Simulation summary

PET-OMat-S (machine-learned potential) gives half-Heusler HfIrAs (F-43m, no. 216) (remark: without LO-TO splitting) a highest phonon wavenumber at q = 0 (without LO–TO splitting) of 173 cm⁻¹.
PET-OMAD-S (machine-learned potential) gives Al3Ge (Pm-3m) an isotropic aggregate V$_{P}$ of 5.066 km s⁻¹, a shear sound speed (polycrystalline) of 2.269 km s⁻¹ and a Debye temperature derived from elastic moduli of 299.2 K.
PET-OMAD-S (machine-learned potential) predicts that BaSr$_{3}$Mg$_{2}$P$_{4}$ (Cm, no. 8) has a bulk elastic modulus of 42 GPa.
PET-OMat-S (machine-learned potential) gives RhPdCu$_{6}$ (P4/mmm, no. 123) a Voigt–Reuss–Hill shear modulus of 50.42 GPa, an isotropic Young's modulus in the Voigt–Reuss–Hill (VRH) scheme of 136.7 GPa, a C$_{11}$ of 187.3 GPa, a C$_{12}$ of 145.1 GPa, a C$_{13}$ of 141.4 GPa and a C$_{33}$ of 191.5 GPa.
DFT-LDA predicts that Zr$_{4}$GaN$_{2}$S (P-6m2, no. 187) has a near-Fermi-level density of states (DOS, window half-width ≈ 0.2 eV) of 0.377 states/eV per atom.
r²SCAN gives Ga$_{3}$VO$_{7}$ (R3m, no. 160) (biaxially strained by +2% in the (11-20) plane) a lattice parameter along the a axis of 8.154 Å, a c of 7.079 Å, a ρ of 4.643 g/cm^3, an average nearest-neighbor distance ⟨d$_{NN}$⟩ of 1.806 Å, a smallest first-neighbour distance of gallium of 1.865 Å and a largest Ga–ligand distance in the first coordination shell of 2.059 Å.
SG4 gives MgZnSSe (Cc) an orientationally averaged electronic relative permittivity ε$_{r}$,∞ of 5.446 and a long-wavelength index of refraction (isotropic average) of 2.334.
rVV10 gives Sc$_{3}$AsS$_{2}$Se$_{4}$ (Cm, no. 8) (+1.5% [010] uniaxial strain) a strain energy per atom of 1.511 meV/atom and a σ$_{uniaxial}$ (tensile > 0) of 1.368 GPa.
DFT-LDA predicts that Li2Nb2Se3O (P3m1) has a softest optical mode frequency at q = 0 (negative if unstable) of -71.04 cm⁻¹, an orientationally averaged electronic relative permittivity ε$_{r}$,∞ of 12.15 and a long-wavelength index of refraction (isotropic average) of 3.486.
DFT-LDA predicts that NiCuIn4 (P4/mmm) (on the lattice of NiAuIn4) has a near-Fermi-level density of states (DOS, window half-width ≈ 0.2 eV) of 0.372 states/eV per atom.
PET-OMat-S (machine-learned potential) predicts that Cd$_{3}$HgZn$_{2}$Te$_{6}$ (P3m1, no. 156) (at p = 1 GPa) (remark: without LO-TO splitting) has a highest phonon wavenumber at q = 0 (without LO–TO splitting) of 181 cm⁻¹.
HSE03 gives Zr$_{3}$FeRh$_{2}$ (P4/mmm, no. 123) a calculated bandgap energy of 0.00 eV.
GGA-PBEsol predicts that MoPdGa (P-6m2, no. 187) has a V/N of 14.7 Å3/atom.
GGA-PBEsol gives Cs$_{2}$ZnF$_{5}$ (P4/mmm, no. 123) a V/N of 21.0 Å3/atom.
evGW0@r2SCAN predicts that Al$_{4}$CO$_{4}$ (I-4, no. 82) has a calculated bandgap energy of 5.66 eV.
HSE predicts that In2Al5As6Sb (R3m) has a calculated bandgap energy of 0.39 eV.
MACE-MPA-0 (machine-learned potential) predicts that WTiSi$_{2}$C$_{4}$ (P3m1, no. 156) (remark: doubtful: the cell is unstable against strain in DFT) has a C$_{44}$ of 47.73 GPa, a ν (Hill average) of 0.319, an isotropic aggregate V$_{P}$ of 6.707 km s⁻¹, a shear sound speed (polycrystalline) of 3.455 km s⁻¹ and a Debye temperature derived from elastic moduli of 507.2 K.
GGA-PBEsol gives Hf$_{2}$N$_{2}$O (C2/m, no. 12) an E$_{form}$ of -2.22 eV atom⁻¹.
r²SCAN gives Cu$_{2}$HgBr$_{2}$I$_{2}$ (P1, no. 1) a V/N of 30.9 Å3/atom.
evGW0@PBEsol predicts that Ca2ZrSnN4 (P2/m) (at 4 GPa) has a calculated bandgap energy of 2.17 eV.
HSE12s predicts that La$_{2}$P (Pnnm, no. 58) has a V/N of 33.6 Å3/atom.
GGA-PBEsol predicts that Ca$_{2}$RhPdGa (Imm2, no. 44) has a V/N of 20.4 Å3/atom.
SevenNet-l3i5 (machine-learned potential) gives CaIr$_{2}$SiGe (I4mm, no. 107) a V/N of 17.8 Å3/atom.
GGA-PBEsol gives FeSi (P6/mmm, no. 191) (remark: doubtful) a spin polarisation of the electronic states near the Fermi level of -61.55 %.